* YBiO2F2 (space group P-4m2), neutral Bi vacancy, 24-atom cell, from the pure elements: GGA-PBEsol formation energy 3.98 eV
* HfTi2MoN4 (space group P-3m1), Hf_Ti^0 center, 32-atom cell, chemical potentials of the pure elements: r2SCAN+SOC formation energy 0.44 eV